r2SCAN+rVV10 run on tetragonal CoFeIrTi3 (I4/mmm, tetragonal) (remark: doubtful: it includes the strain energy of another functional's geometry) finished: E_form = -0.59 eV/atom
GGA-PBEsol run on Cu2InMg, slab model of the (110) surface, thickness ≈ 11 Å, Zn substituted for the outermost Cu (remark: doubtful) finished: work function φ = 4.17 eV
r²SCAN run on triclinic CGe6Si5Sn2 (P1, triclinic) finished: a = 3.905 Å, cell parameter along the b axis = 8.789 Å, c-axis lattice parameter = 9.555 Å
r²SCAN run on α-quartz SiO2 (P3221), Li substituting for Si, 16.7% Li (remark: doubtful: the cells may differ in a second way, such as a distortion that only some of them made, so their differences needn't come from the stated change) finished: c-axis lattice parameter = 5.951 Å, ⟨d_NN⟩ (dopant site, 4-fold coordination) = 1.924 Å, ΔV_atom/V_atom = 9.421 %
optB88-vdW run on cubic Au7Ca (Fm-3m, cubic), neutral Au(i), 32-atom supercell, Ca-rich conditions (remark: doubtful: it includes the strain energy of another functional's geometry) finished: formation enthalpy = 3.48 eV
SOGGA11 run on PtSTe (C2/m), neutral S-on-Te antisite, 36-atom cell finished: DOS within ~0.4 eV of E_F = 0.315 states/eV per atom
GGA-PBEsol run on rhombohedral Ga2In2N7Sc3 (R3m, rhombohedral) finished: c13 = 102.2 GPa, c33 = 392.9 GPa, c44 = 88.00 GPa, Poisson's ratio (Voigt–Reuss–Hill average) = 0.285
PBEsol+DMFT run on monoclinic O3SrTc (C2/m, monoclinic), (110)-oriented surface, 10.4 Å slab finished: computed bandgap = 0.70 eV
DFT-LDA run on trigonal CuNiSb2 (P-3m1, trigonal), (10-10)-oriented surface, 10.5 Å slab finished: E_surf = 0.93 J/m²
r2SCAN+rVV10+SOC run on rhombohedral Mg4Pd3 (R-3, rhombohedral), Li(Pd), sublattice concentration 1/12 (remark: doubtful) finished: DOS within ~0.4 eV of E_F = 0.363 states/eV per atom
r²SCAN run on In5AlP4As2 (P-4m2), Ga substituting for In (next to 4 As), 1 in 20 finished: a = 4.158 Å, c-axis lattice parameter = 17.64 Å, ⟨d_NN⟩ (dopant site, 4-fold coordination) = 2.470 Å, ΔV_atom/V_atom = -0.925 %
HSE12s run on ZrNb4Mn5 (P4/mmm), (101) surface, 6.0 Å film (remark: doubtful) finished: work function φ = 3.42 eV